| Crystal | Theory | Smallest bond length between C of the adsorbate and Al of the surface [angstrom] | Longest carbon-carbon bond length in the adsorbate [angstrom] | d_max(C-H) within the adsorbate [angstrom] |
|---|---|---|---|---|
| CCHCHCHC adsorbed on the Al-terminated θ-CuAl2(001) surface | rev-vdW-DF2 | 2.00 | 1.43 | 1.10 |